crystal & space group & method & mass density [g/cm3] & formation energy ΔE$_{cp}$ relative to the most competing phases [meV/atom] & crystal binding energy relative to isolated atoms [eV per atom] & DOS(E$_F$) [per eV per atom] \\
\hline
FeMnSi$_2$ & Fm$\bar{3}$m & r²SCAN & 6.70 & 131 & 4.51 & 0.56 \\